{"compound": "AuRh6Hf5", "space_group": "Immm, #71", "method": "r²SCAN", "EFG tensor eigenvalue Vzz for Au [×10²¹ V/m²]": -6.24, "gold electric field gradient (EFG) asymmetry parameter": 0.08, "Au quadrupolar coupling constant CQ (absolute value) [MHz]": 82.5, "highest Au NQR frequency [MHz]": 41.3}
{"compound": "AuRuTa2", "space_group": "I4/mmm, #139", "method": "r²SCAN", "EFG tensor eigenvalue Vzz for Au [×10²¹ V/m²]": -2.00, "gold electric field gradient (EFG) asymmetry parameter": 0.00, "Au quadrupolar coupling constant CQ (absolute value) [MHz]": 26.5, "highest Au NQR frequency [MHz]": 13.2}
{"compound": "Ca4AuInPb2", "space_group": "R-3m", "method": "r²SCAN", "EFG tensor eigenvalue Vzz for Au [×10²¹ V/m²]": 2.42, "gold electric field gradient (EFG) asymmetry parameter": 0.00, "Au quadrupolar coupling constant CQ (absolute value) [MHz]": 32.0, "highest Au NQR frequency [MHz]": 16.0}
{"compound": "Zn2IrBa3", "space_group": "Pnma, #62", "method": "r²SCAN", "EFG tensor eigenvalue Vzz for Ir [×10²¹ V/m²]": 15.2, "iridium electric field gradient (EFG) asymmetry parameter": 0.08, "Ir quadrupolar coupling constant CQ (absolute value) [MHz]": 299, "highest Ir NQR frequency [MHz]": 150}
{"compound": "Ba5Au2In", "space_group": "I4/mcm", "method": "r²SCAN", "EFG tensor eigenvalue Vzz for Au [×10²¹ V/m²]": 16.4, "gold electric field gradient (EFG) asymmetry parameter": 0.67, "Au quadrupolar coupling constant CQ (absolute value) [MHz]": 216, "highest Au NQR frequency [MHz]": 116}
{"compound": "IrPdSn2", "space_group": "Pmc21", "method": "r²SCAN", "EFG tensor eigenvalue Vzz for Ir [×10²¹ V/m²]": -17.0, "iridium electric field gradient (EFG) asymmetry parameter": 0.34, "Ir quadrupolar coupling constant CQ (absolute value) [MHz]": 335, "highest Ir NQR frequency [MHz]": 170}
{"compound": "Y4AuPSe2", "space_group": "P2/m", "method": "r²SCAN", "EFG tensor eigenvalue Vzz for Au [×10²¹ V/m²]": 16.3, "gold electric field gradient (EFG) asymmetry parameter": 0.49, "Au quadrupolar coupling constant CQ (absolute value) [MHz]": 215, "highest Au NQR frequency [MHz]": 112}
{"compound": "FeCo2Pt", "space_group": "I4/mmm", "method": "r²SCAN", "EFG tensor eigenvalue Vzz for Pt [×10²¹ V/m²]": -2.71, "platinum electric field gradient (EFG) asymmetry parameter": 0.00}
{"compound": "SnIrSr5N2", "space_group": "P4/mmm, #123", "method": "r²SCAN+rVV10", "EFG tensor eigenvalue Vzz for Ir [×10²¹ V/m²]": -71.6, "iridium electric field gradient (EFG) asymmetry parameter": 0.00, "Ir quadrupolar coupling constant CQ (absolute value) [MHz]": 1414, "highest Ir NQR frequency [MHz]": 707}
{"compound": "Ca2Ir", "space_group": "I4/mcm", "method": "r²SCAN", "EFG tensor eigenvalue Vzz for Ir [×10²¹ V/m²]": -28.3, "iridium electric field gradient (EFG) asymmetry parameter": 0.00}
{"compound": "ordered Mg0.25Zn0.75Au", "space_group": "P4/mmm, #123", "method": "r²SCAN", "EFG tensor eigenvalue Vzz for Au [×10²¹ V/m²]": 3.33, "gold electric field gradient (EFG) asymmetry parameter": 0.64}
{"compound": "InAu2Ba2", "space_group": "Cmmm, #65", "method": "r²SCAN", "EFG tensor eigenvalue Vzz for Au [×10²¹ V/m²]": 28.5, "gold electric field gradient (EFG) asymmetry parameter": 0.58}
{"compound": "Cu5Pt4Ni4", "space_group": "I4/m, #87", "method": "r²SCAN", "EFG tensor eigenvalue Vzz for Pt [×10²¹ V/m²]": 6.29, "platinum electric field gradient (EFG) asymmetry parameter": 0.35}
{"compound": "Ga6IrCa2", "space_group": "C2/m, #12", "method": "r²SCAN", "EFG tensor eigenvalue Vzz for Ir [×10²¹ V/m²]": 3.04, "iridium electric field gradient (EFG) asymmetry parameter": 0.96}
{"compound": "Sc5NCl8", "space_group": "C2/m, #12", "method": "r²SCAN", "EFG tensor eigenvalue Vzz for N [×10²¹ V/m²]": -1.18, "nitrogen electric field gradient (EFG) asymmetry parameter": 0.34, "N quadrupolar coupling constant CQ (absolute value) [MHz]": 0.585, "highest N NQR frequency [MHz]": 0.487}
{"compound": "PtZnGa", "space_group": "P42/mmc", "method": "r²SCAN", "EFG tensor eigenvalue Vzz for Pt [×10²¹ V/m²]": 6.37, "platinum electric field gradient (EFG) asymmetry parameter": 0.09}
{"compound": "AuAgRhSc", "space_group": "Pmmm, #47", "method": "r²SCAN", "EFG tensor eigenvalue Vzz for Au [×10²¹ V/m²]": 17.2, "gold electric field gradient (EFG) asymmetry parameter": 0.36, "Au quadrupolar coupling constant CQ (absolute value) [MHz]": 228, "highest Au NQR frequency [MHz]": 116}
{"compound": "AuAg3Te2", "space_group": "Ibam, #72", "method": "r²SCAN+rVV10", "EFG tensor eigenvalue Vzz for Au [×10²¹ V/m²]": -31.4, "gold electric field gradient (EFG) asymmetry parameter": 0.19, "Au quadrupolar coupling constant CQ (absolute value) [MHz]": 415, "highest Au NQR frequency [MHz]": 209}
{"compound": "AlSnIrO6", "space_group": "P-31c", "method": "r²SCAN", "EFG tensor eigenvalue Vzz for Ir [×10²¹ V/m²]": 12.7, "iridium electric field gradient (EFG) asymmetry parameter": 0.00, "Ir quadrupolar coupling constant CQ (absolute value) [MHz]": 251, "highest Ir NQR frequency [MHz]": 125}
{"compound": "AgIrVO6", "space_group": "P-31c", "method": "r²SCAN", "EFG tensor eigenvalue Vzz for Ir [×10²¹ V/m²]": 8.43, "iridium electric field gradient (EFG) asymmetry parameter": 0.04, "Ir quadrupolar coupling constant CQ (absolute value) [MHz]": 166, "highest Ir NQR frequency [MHz]": 83.2}
{"compound": "AuCa8P5", "space_group": "I-4, #82", "method": "r²SCAN", "EFG tensor eigenvalue Vzz for Au [×10²¹ V/m²]": -3.02, "gold electric field gradient (EFG) asymmetry parameter": 0.00, "Au quadrupolar coupling constant CQ (absolute value) [MHz]": 40.0, "highest Au NQR frequency [MHz]": 20.0}
{"compound": "Pt5La2B", "space_group": "I4mm, #107", "method": "r²SCAN", "EFG tensor eigenvalue Vzz for B [×10²¹ V/m²]": 0.05}
{"compound": "GaAuSi", "space_group": "C2/m, #12", "method": "r²SCAN", "EFG tensor eigenvalue Vzz for Au [×10²¹ V/m²]": 20.6, "gold electric field gradient (EFG) asymmetry parameter": 0.84, "Au quadrupolar coupling constant CQ (absolute value) [MHz]": 273, "highest Au NQR frequency [MHz]": 152}
{"compound": "Mg3Pt12Si", "space_group": "P4/mmm", "method": "r²SCAN", "EFG tensor eigenvalue Vzz for Si [×10²¹ V/m²]": -0.27}
{"compound": "Ag2Mg3Ba4", "space_group": "C2/m, #12", "method": "r²SCAN", "EFG tensor eigenvalue Vzz for Ag [×10²¹ V/m²]": 7.95, "silver electric field gradient (EFG) asymmetry parameter": 0.38}
{"compound": "Au2AgPd", "space_group": "P4/mmm, #123", "method": "r²SCAN", "EFG tensor eigenvalue Vzz for Au [×10²¹ V/m²]": 3.22, "gold electric field gradient (EFG) asymmetry parameter": 0.00, "Au quadrupolar coupling constant CQ (absolute value) [MHz]": 42.5, "highest Au NQR frequency [MHz]": 21.3}
{"compound": "AuNbTi2", "space_group": "P4/mmm, #123", "method": "r²SCAN", "EFG tensor eigenvalue Vzz for Au [×10²¹ V/m²]": 24.2, "gold electric field gradient (EFG) asymmetry parameter": 0.00, "Au quadrupolar coupling constant CQ (absolute value) [MHz]": 320, "highest Au NQR frequency [MHz]": 160}
{"compound": "Ga2PtNi3Y2", "space_group": "P3m1, #156", "method": "r²SCAN", "EFG tensor eigenvalue Vzz for Pt [×10²¹ V/m²]": 9.53, "platinum electric field gradient (EFG) asymmetry parameter": 0.00}
{"compound": "AuBaSb3", "space_group": "P21/m, #11", "method": "r²SCAN+rVV10", "EFG tensor eigenvalue Vzz for Au [×10²¹ V/m²]": -8.20, "gold electric field gradient (EFG) asymmetry parameter": 0.48, "Au quadrupolar coupling constant CQ (absolute value) [MHz]": 109, "highest Au NQR frequency [MHz]": 56.3}
{"compound": "TiCuAu2", "space_group": "Pmmn", "method": "r²SCAN", "EFG tensor eigenvalue Vzz for Au [×10²¹ V/m²]": 6.42, "gold electric field gradient (EFG) asymmetry parameter": 0.10, "Au quadrupolar coupling constant CQ (absolute value) [MHz]": 84.9, "highest Au NQR frequency [MHz]": 42.5}
{"compound": "Zr5Au3S", "space_group": "P63/mcm", "method": "r²SCAN", "EFG tensor eigenvalue Vzz for Au [×10²¹ V/m²]": 21.7, "gold electric field gradient (EFG) asymmetry parameter": 0.44, "Au quadrupolar coupling constant CQ (absolute value) [MHz]": 287, "highest Au NQR frequency [MHz]": 148}
{"compound": "Pt2AgAu", "space_group": "P4mm", "method": "r²SCAN", "EFG tensor eigenvalue Vzz for Au [×10²¹ V/m²]": 2.68, "gold electric field gradient (EFG) asymmetry parameter": 0.00, "Au quadrupolar coupling constant CQ (absolute value) [MHz]": 35.5, "highest Au NQR frequency [MHz]": 17.7}